Computed values

Crystal	Symmetry	Method	Remark	Mixing energy relative to RhPdZnGa and RhPdZnIn in the P4mm structure [meV atom⁻¹]
Rh3Pd3Zn3InGa2	Cmm2	DFT-LDA	doubtful: it includes the strain energy of another functional's geometry	18.52